Simulation summary

Sr8SbAs5 [I-4]
functional: r2SCAN+rVV10
Fermi-level density of states g(EF) in the presence of SOC: 0.72 per eV per atom

Fe4MoSc [F-43m]
functional: DFT (r2SCAN)
mean atoms-in-molecules (AIM) charge on Sc: 1.53 e
mean atoms-in-molecules (AIM) charge on Mo: 0.01 e
mean atoms-in-molecules (AIM) charge on Fe: -0.38 e

ZnCu7Ni4 [P-1]
functional: DFT (r2SCAN)
Zn-site Vzz: -2.16 ×10²¹ V/m²
η of the EFG at Zn: 0.20
magnitude of the Zn quadrupole coupling constant: 6.38 MHz
Zn NQR frequency ν_NQR (highest line): 1.90 MHz

GaTaO4 [I41md]
functional: DFT (r2SCAN)
energy separation between the two highest valence bands: 0.56 eV

Sn3Ni2Mg3 [Cmcm]
functional: DFT (r2SCAN)
dNN(Ni–Sn): 2.51 Å
dNN(Mg–Ni): 2.78 Å
dNN(Mg–Sn): 2.91 Å

Na2BaSr2Sn2 [R-3m]
functional: hybrid DFT (HSE06)
computed bandgap: 0.63 eV

SnVP2O8 [P21/m]
functional: r2SCAN+U
effective mass of electrons: 0.66 mₑ

Y6Si2BiSe3 [C2/m]
functional: r2SCAN+rVV10
absorptive part of the interband relative permittivity at 0.5 eV: 0.78
absorptive part of the interband relative permittivity at 0.75 eV: 0.98
absorptive part of the interband relative permittivity at 1 eV: 4.3
absorptive part of the interband relative permittivity at 1.25 eV: 8.7
absorptive part of the interband relative permittivity at 1.5 eV: 11
absorptive part of the interband relative permittivity at 2 eV: 9.7

NbSc3N4 [Cmmm]
functional: DFT (r2SCAN)
resistivity × MFP, worst axis: 15.6 ×10⁻¹⁶ Ω m²

SrMgFeP2O8 [P-1]
functional: hybrid DFT (HSE06)
computed minimum direct energy gap: 4.02 eV

ordered Ba0.5Sr0.5BeCl4 [R-3]
functional: r2SCAN+rVV10
mean atoms-in-molecules (AIM) charge on Ba: 1.68 e
mean atoms-in-molecules (AIM) charge on Sr: 1.66 e
mean atoms-in-molecules (AIM) charge on Be: 1.72 e
mean atoms-in-molecules (AIM) charge on Cl: -0.85 e

SrAg2Al3 [P6/mmm]
functional: DFT (r2SCAN)
rigidity modulus: 51.1 GPa
Young's modulus of elasticity: 125 GPa
Poisson coefficient: 0.22
density ρ: 5.27 g/cm^3
bulk modulus: 75.2 GPa
AU: 0.04

TaZr14Hf [Amm2]
functional: DFT (r2SCAN)
intraband plasma frequency: 2.32 eV
RMS Fermi velocity: 2.07 ×10⁵ m/s
ρ·λ: 20.5 ×10⁻¹⁶ Ω m²
minimum plasma frequency: 2.02 eV
maximum plasma frequency: 2.52 eV
ρλ product along the best axis: 17.9 ×10⁻¹⁶ Ω m²

Ba2AgIn [P21/m]
functional: DFT (r2SCAN)
elastic stiffness C11: 39.2 GPa
elastic stiffness C12: 12.0 GPa
elastic stiffness C13: 17.4 GPa
elastic stiffness C22: 47.9 GPa
elastic stiffness C23: 15.3 GPa
elastic stiffness C33: 34.4 GPa

PrP3O9·3H2O [P-6]
functional: r2SCAN shifted to the HSE06 gap
refractive index at 589 nm (E ⊥ c): 1.57
refractive index nc at 589 nm: 1.62

AgLa2 [P4/mmm]
functional: DFT (r2SCAN)
dNN(La–Ag): 3.28 Å
first-neighbor distance r(La–La): 3.74 Å